DFT results

Hf2PtS5 in C2/m, no. 12 | r2SCAN+rVV10 | net spin moment: 0.00 μB/atom
Co3La2Ru in C2/m, no. 12 | DFT (r2SCAN) | volume per atom: 17.6 A^3/atom
ZnBe2Te3 in Cc | r2SCAN+rVV10 | ρ: 5.33 g/cc | ΔE vs. competing phases: 16 meV/atom
InN4NbW in Cm, no. 8 | DFT (r2SCAN) | net spin moment: 0.00 μB/atom
Al8CrFe3 in P42/mnm, no. 136 | DFT (r2SCAN) | volume per atom: 13.1 A^3/atom
CoN4TaZn3 in Pm, no. 6 | DFT (r2SCAN) | ρ: 6.33 g/cc | ΔE vs. competing phases: 78 meV/atom | cohesive energy of the solid: 4.43 eV/atom | density of states at the Fermi level: 0.09 per eV per atom
GeO4Ta in Cmcm, no. 63 | DFT (r2SCAN) | calculated direct gap Eg^dir: 3.51 eV
Cu2F6K in Ima2, no. 46 | r2SCAN+rVV10 | volume per atom: 14.2 A^3/atom
BiNaO2 in Fdd2, no. 43 | r2SCAN+rVV10 | net spin moment: 0.00 μB/atom
columbite-type CdO6V2, (010) surface plane | DFT (r2SCAN) | valence band maximum below the vacuum level: 8.30 eV
Co4In2Pd2Sc3Sn in Immm, no. 71 | BEEF-vdW | heat of formation: -0.44 eV/atom
BCoNi in Fmmm, no. 69, (311) surface plane | DFT (r2SCAN) | surface energy per unit area: 2.52 J/m^2